Calculated properties

Al3 Cu1 P2 S2 (P4̄m2) by DFT-r2SCAN -> hole effective mass (harmonic mean over directions) 0.815 m₀
Ba2 Cu2 S1 Se1 Te1 (Cm), (001) in-plane biaxial strain of +2% by DFT-HSE06 -> softest optical mode frequency at q = 0 (negative if unstable) 45.56 cm-1
Al2 In4 N1 P5 (Pm) by GFN1-xTB (tight binding) -> compression modulus 69 GPa
Cd2 Mg1 S2 Te1 (P3m1), (0001) in-plane biaxial strain of +3% by DFT-r2SCAN -> cell volume per atom 28.6 Å³/atom